compound	system	method	remark	result
V_O at the 180° (110) domain wall in orthorhombic Pca2_1 Hf0.5Zr0.5O2	with the tetragonal pattern reversed and the polar layers in register, cations ordered in planes that alternate along c, charge 0, defect at (0.25, 0.75, 0.25) of the non-polar parent's cell, 3-fold O site, one defect per 74 Å² of wall	r²SCAN on r²SCAN+rVV10 geometries	not checked against measurements	defect–domain-wall binding energy (positive = attractive) 0.302 eV; energy difference between the two domains (absolute value) 0.002 eV
V_O at the 180° (010) domain wall in orthorhombic Pca2_1 HfO2	with the tetragonal pattern reversed and the polar layers in register, which is locally Pbca, charge +2, defect at (0.25, 0.25, 0.25) of the non-polar parent's cell, 4-fold O site, one defect per 53 Å² of wall	HSE06 on r²SCAN+rVV10 geometries	not checked against measurements; a lower form on the path isn't counted; uncorrected for its images' field, which can attract the wall	defect–domain-wall binding energy (positive = attractive) -0.002 eV